DFT results

the aqueous cleavage of the Hf-O bond of Hf(OH)3-OHf(OH)3 (a cluster model of HfO2) by HF, 3 further explicit waters, etchant at 1 mol/L, a path on which the metal first binds the new group by ωB97M-V/SMD//B3LYP-D4 (remark: this method missed its lab check; includes the metal's uptake of water; the metal may hold too few waters; forms with a further bridge, which can be much lower, were left out) → Gibbs free energy of the reactant complex relative to the separated reactants at 25 °C -88.3 kJ mol⁻¹, activation free energy from the separated reactants to the first transition state (Hf–F bond formation) at 25 °C -73.8 kJ mol⁻¹, Gibbs free energy change from the separated reactants to the bond-intact intermediate bearing a new non-water ligand on the metal center at 25 °C -154.7 kJ mol⁻¹, G_rel of transition state 2 (H transfer and Hf–O bond rupture, 25 °C, zero at the isolated reactants) -96.5 kJ mol⁻¹, Gibbs free energy of the product complex relative to the separated reactants at 25 °C -110.1 kJ mol⁻¹
the reaction (EtCp)* + O* → cyclo[C(CHCH3)CHCHCHCH]* + OH* on Ru(0001) by optB88-vdW//rev-vdW-DF2 (remark: the same calculation in rev-vdW-DF2 missed its lab check) → energy barrier measured from the isolated adsorbed reactants 1.32 eV
α-cristobalite SiO2 cut along the (101) plane and hydroxylated to 4.9 Q³ Si–OH groups per nm², etch step (*O)3Si(NH2) + HCl(g) → (*O)3SiCl + NH3(g) (HCl replacing NH2), 1.63 nm² cell by HSE06-D3(BJ)//r2SCAN+rVV10 with a CCSD(T) cluster correction (remark: not checked against measurements) → E(separated products) − E(separated reactants) -0.18 eV, reaction energy from separated reactants to adsorbed products -0.38 eV, desorption energy of the gas-phase product 0.20 eV
near-interface N vacancy in SiO2/Si3N4, 6.2 Å into the amorphous Si3N4 from interface 2, at a site bonded to 3 Si by DFT-r2SCAN (remark: one site in one model; a nearby site is lower; a lower state of another sort isn't counted; the same calculation in HSE06 missed its lab check) → U_eff = E(q+1) + E(q−1) − 2E(q) at q = +1 1.26 eV, U_eff = E(q+1) + E(q−1) − 2E(q) at q = 0 1.14 eV
*C2H4 → *CH2CH + *H over Mo(111) by harmonic transition-state theory on r2SCAN+rVV10//rev-vdW-DF2 (remark: the same calculation in rev-vdW-DF2 missed its lab check on barriers) → decadic logarithm of the forward rate coefficient in s⁻¹ at 200 °C 6.2, decadic logarithm of the forward rate coefficient in s⁻¹ at 300 °C 7.4, decadic logarithm of the forward rate coefficient in s⁻¹ at 400 °C 8.2, log10 of the reverse rate coefficient in s⁻¹ per surface site at 300 °C, for unit coverages of the reacting species 5.3, log10 of the probability of reaction per surface impingement from the gas at 300 °C 0.0
perovskite-structured BaTiO3, (111) film at -2% biaxial strain, space group R3m, pseudocubic axes a ≤ b ≤ c, single domain at 0 K and fixed strain by DFT (LDA) (remark: the same calculation in r2SCAN+rVV10 missed its lab check; seems to include a switch that may be irreversible; the cell is polar, so this may be a frozen ferroelectric's response) → out-of-plane dielectric constant between fields of ±1 MV/cm 320, out-of-plane ΔP at 1 MV/cm (stiffer polarity) 8.07 μC/cm², ESD (1 MV/cm, field normal to film, stiffer sense) 3.62 J/cm³
fcc potassium, r2SCAN structure by DFT-PBEsol → ρ₀λ product (constant mean free path approximation) 23.0 ×10⁻¹⁶ Ω m²
p(2×2) asymmetric-dimer reconstruction of clean Si(100), surface Si atom (bonded to 3 Si, and to S of the adsorbate; 0.5 Å below the adsorbate-free surface's top heavy atom) beside intact adsorbed EtSH, coverage 0.85 per nm² by PBEsol ΔSCF on r2SCAN+rVV10 geometries (remark: its lab check passed, but had no case like this; at best metastable, as a reacted form is lower) → Si 2p3/2 core-level binding energy (CLBE, from the surface's pre-adsorption vacuum level, aligned to one measured peak) 104.92 eV, Si 2p3/2 binding energy shift relative to the substrate peak 0.58 eV
vacant O site near the interface of orthorhombic-phase Hf0.5Zr0.5O2(100) on amorphous SiO2, 0.7 Å into the amorphous SiO2 from interface 2, at a site bonded to 1 Hf + 1 Si, Fermi level at the VBM of orthorhombic Hf0.5Zr0.5O2, against O2 molecules by HISS (remark: one site in one model; probably a metastable form; not checked against measurements) → E^f (q = +1) 0.97 eV
Al(CH3)2I/Cu(111) adsorption system by detailed balance with unit sticking on RPBE//rev-vdW-DF2 (remark: the same calculation in rev-vdW-DF2 missed its lab check on binding energies) → log10(k_des/s⁻¹) at 200 °C 12.5, log10(k_des/s⁻¹) at 300 °C 13.2, log10(k_des/s⁻¹) at 400 °C 13.7
gas-phase reaction AlH2(OEt) → AlH3 + MeCHO by transition-state theory on ωB97M-V//PBE0-D3(BJ) (remark: not checked against measurements; the saddle lies below the separated products) → log10 of the high-pressure-limit rate constant in s⁻¹ at 200 °C -4.6, log10 of the high-pressure-limit rate constant in s⁻¹ at 300 °C -0.8, log10 of the high-pressure-limit rate constant in s⁻¹ at 400 °C 1.5
m-hafnium oxide, Mo interstitial, charge +2, spin 1, about Ci symmetry, nucleus: Hf with 7 O at 2.03 to 2.23 Å, 3.83 Å from the atom with the most spin, mean of 2 alike by DFT-HSE06 (remark: hardly checked against measurements for such a metal; the ground state is unsure; the isotropic part lacks core polarization) → ¹⁷⁷Hf principal hyperfine coupling constant (smallest in magnitude) 5.58 MHz, intermediate-magnitude principal value of the ¹⁷⁷Hf hyperfine tensor 5.67 MHz, ¹⁷⁷Hf A-tensor eigenvalue of largest magnitude 6.76 MHz
aqueous cleavage of the Ga-O bond of Ga(OH)2(H2O)-OGa(OH)2(H2O) (a cluster model of Ga2O3) by oxalic acid, 3 further explicit waters, etchant at 1 mol/L, a path on which the metal first binds the new group by LC-ωPBE-D3(BJ)/SMD//B3LYP-D4 (remark: this method missed its lab check; no saddle was found, so a constrained structure stands in for it; includes the metal's uptake of water; the metal may hold too few waters; forms with a further bridge, which can be much lower, were left out) → G_rel(TS2) at 25 °C (Ga–O bond making, isolated reactants = 0) -0.4 kJ mol⁻¹
zinc blende Si0.5Ge0.5, Cu-on-Si substitution, an ordered alloy, charge 0, spin 1/2, about Cs symmetry, nucleus: Si with 4 Ge at 2.40 to 2.41 Å, 5.99 Å from the atom with the most spin by DFT-HSE06 (remark: not the lowest state that a search found; not HSE06's ground state; probably depends on the cell's size; a mean over unlike nuclei or directions; sensitive to the k-mesh; rough, as it's sensitive to the k-mesh; the isotropic part lacks core polarization) → ²⁹Si isotropic hyperfine coupling constant -21.2 MHz, anisotropic part b of the silicon-29 hyperfine interaction (where A∥ = a + 2b) -5.74 MHz
gaseous Ni(N2)⁺, cation of: (dinitrogen)nickel by ωB97M-V//ωB97X-D3(BJ) → ground-state multiplicity 2
S-loss channel forming MnS⁻ in DEA to gaseous MnS2 by ωB97M-V//ωB97X-D3(BJ) (remark: not checked against measurements; spin-contaminated; a ground state's spin is unsure) → thermodynamic threshold (T = 0 K) 1.19 eV
gaseous Ir(acac)(CO)2, acac: acetylacetonate by PBE0-D3(BJ) → Ir–O(ligand) bond length at the Ir centre 2.024 Å, Ir–C(ligand) bond length at the Ir centre 1.832 Å, IAO atomic charge at the Ir center 0.55 e, Bader partial charge on the central iridium atom 0.84 e
amorphous In-Ga-Zn oxide (In:Ga:Zn = 2:2:1), In atom (bonded to 5 O and 1 H; to 5 O without the defect; 2.04 Å from the defect) at interstitial H (charge -1; as H on metal; nearest metals Ga at 1.8 Å, Zn at 1.9 Å, In at 2.0 Å, Ga at 3.3 Å and Zn at 3.7 Å) by HSE06 on r2SCAN geometries (remark: such values missed their lab check, which had only other elements; a learned potential made the glass; usually not the lowest form at this charge; the sign means little, as η is near 1) → ¹¹⁵In quadrupole coupling C_Q (eQV_zz/h) 214 MHz
bare Ir(111), reaction aniline → C6H6N* + H* (by C-H scission), 1.02 nm² cell by r2SCAN+rVV10 → d_TS(C–H) of the bond cleaved in the reaction 1.55 Å, lower bound on the imaginary frequency of the transition state 896 cm⁻¹
Ca-doped polar orthorhombic Hf0.5Zr0.5O2 (Pca2₁) with Ca on 3.12% of cation sites and charge-compensating vacancies on 1.56% of O sites, stress-free, one quasi-random Zr16Hf15CaO63 cell, single domain, axis 1 the long one and 3 along the polarization as counted from fluorite by DFT-HSE06 (remark: not checked against measurements) → 33 component of the piezoelectric strain tensor d -1.3 pm/V, 31 component of the piezoelectric strain tensor d -3.3 pm/V, 32 component of the piezoelectric strain tensor d -2.3 pm/V, 15 component of the piezoelectric strain tensor d -3.4 pm/V, 24 component of the piezoelectric strain tensor d 6.2 pm/V, substrate-clamped piezoelectric response d33,f along c -2.92 pm/V
heavily bismuth-doped Si3Ge (P-4m2) with 12.5% germanium-site substitution (1.5×10²¹ cm⁻³), ordered alloy, periodic array of neutral dopants, at the undoped r2SCAN lattice by DFT-r2SCAN (remark: not checked against measurements) → difference in Fermi level depth in the conduction band (with SOC minus without, undoped host, rigid bands, equal electron count) 0.000 eV
Al2O3 on cation-terminated In0.5Ga0.5As(001), Ga atom (bonded to 3 As at 2.38 to 2.44 Å; 3.2 Å from the defect's centre; 3.9 Å into the In0.5Ga0.5As from the interface) at an As vacancy (charge +1; 1.9 Å into the In0.5Ga0.5As from the interface) in a stack by DFT-HSE06 (remark: one small model of the interface; the alloy is an ordered stand-in) → Ga IAO charge (ground state) 0.24 e
cuprous oxide [Pn-3m, cubic], complex formed by a N-on-O substitution and the H interstitial, charge 0, atom: Cu with 1 N at 1.87 Å and 1 O at 1.88 Å, 1.9 Å from the defect by DFT-r2SCAN → QTAIM atomic charge of Cu in the ground state 0.53 e, shift in the QTAIM atomic charge of Cu from its value in the defect-free crystal -0.02 e
SiCl3I* → SiCl3* + I* step on the Si-terminated PtSi(011) slab (axes b < a < c) by harmonic transition-state theory on r2SCAN+rVV10//rev-vdW-DF2 (remark: the same calculation in rev-vdW-DF2 missed its lab check on barriers) → decadic logarithm of the forward rate coefficient in s⁻¹ at 200 °C 8.2, decadic logarithm of the forward rate coefficient in s⁻¹ at 300 °C 9.0, decadic logarithm of the forward rate coefficient in s⁻¹ at 400 °C 9.5, log10 of the reverse rate coefficient in s⁻¹ per surface site at 300 °C, for unit coverages of the reacting species -7.4, log10 of the probability of reaction per surface impingement from the gas at 300 °C -3.5